{"formula": "BaAuIn3", "sg": "I4mm", "case": "(100) surface, 4.7 Å film", "xc": "MACE-MPA-0 (machine-learned potential)", "surface energy per unit area [J/m^2]": 0.53}
{"formula": "(111)-oriented Sc6Mg2O surface", "sg": "Fm-3m, cubic", "case": "film thickness 15.6 Å", "xc": "HSE06", "remark": "doubtful: it includes the strain energy of another functional's geometry", "surface energy per unit area [J/m^2]": 1.21}